Crystal	Symmetry	Case	Theory	Result
Mg3CdF8	P2/m	-	r2SCAN meta-GGA	lattice constant a 4.710 Å; lattice constant b 3.122 Å; lattice constant c 9.656 Å; density 3.945 g/cm³; mean distance to the nearest neighbour 1.993 Å; mean distance from Cd to its 6 nearest neighbours 2.217 Å
Ge$_5$C$_3$	Cm	As at the C position (site 2 of 3), x_As = 11.1%	DFT (PBEsol)	lattice constant a 11.03 Å; lattice constant b 3.423 Å; lattice constant c 6.495 Å; mean distance from the doped site to its nearest neighbour 2.023 Å; change in volume per atom 5.602 %